DFT results

Calculations on the (110) surface of InKCs2Cl6 (Fm-3m, No. 225) (film 7.7 angstroms in thickness) with PET-OMat-S (machine-learned potential) yield a surface formation energy of 0.14 J/m2. Calculations on YLa17Mg9 (I4mm, No. 107) with r²SCAN yield an average DOS within approximately ±0.4 eV of the Fermi level of 1.159 states/eV per atom. With r²SCAN, we obtain for a neutral missing Sn atom (8-fold site) in Sn5AgSr2 (I4mm, No. 107) (32-atom simulation cell, with respect to the elemental phases) (remark: doubtful) a ΔEf of 0.61 eV. Calculations on GaRu8V4Si3 (Pmmm, No. 47) with r²SCAN yield a ΔHf of -0.56 eV atom⁻¹.